Compound & System & Functional & Expectation value of S² (0.4 Å apart) & Expectation value of S² (0.45 Å apart) & Expectation value of S² (0.5 Å apart) & Expectation value of S² (0.6 Å apart) & Expectation value of S² (0.7 Å apart) & Expectation value of S² (0.8 Å apart) \\
\hline
free pair of neutral neon and potassium atoms & lowest electronic state found, unrestricted calculation & scalar-relativistic r2SCAN & 3.75 & 3.76 & 0.97 & 0.76 & 0.75 & 0.75 \\